Q: What does r2SCAN meta-GGA give for an In atom (bonded to 5 O; to 4 O without the defect; 2.87 Å from the defect) at interstitial H (charge +1; as a hydroxyl; nearest metals In at 2.6 Å, In at 2.7 Å, In at 2.8 Å, In at 2.9 Å and In at 3.0 Å) in amorphous In-Zn oxide (In:Zn = 2:1) (remark: such values missed their lab check, which had only other elements; a learned potential made the glass)?
A: The ¹¹⁵In quadrupolar coupling constant C_Q is 200 MHz and the asymmetry parameter of the nuclear quadrupole interaction is 0.84.

Task: estimate the r2SCAN meta-GGA result for an In atom (neighbours O at 2.03, 2.04, 2.08, 2.25 and 2.27 Å; nearest metal In at 3.14 Å; 2.27 Å from the defect) at an O vacancy (charge +2; the missing O was bonded to 4 In; nearest metals In at 2.3 Å, In at 2.3 Å, In at 2.5 Å, In at 2.7 Å and Ga at 3.8 Å) in amorphous ternary oxide containing indium and gallium in a mole ratio of 2 to 1 (remark: such values missed their lab check, which had only other elements; a learned potential made the glass).
Answer: ¹¹⁵In quadrupolar coupling constant C_Q -339 MHz and asymmetry parameter of the nuclear quadrupole interaction 0.39